Computed values

Br2LuS2Sc (Pmm2, #25), isolated sheet, 1 layer by optB88-vdW (remark: doubtful) → E_vac − E_VBM 6.7 eV
HfO4W (I4_1md, #109), (110) surface plane, 9.6 Å film by DFT-HSE06 → E_vac − E_VBM 4.7 eV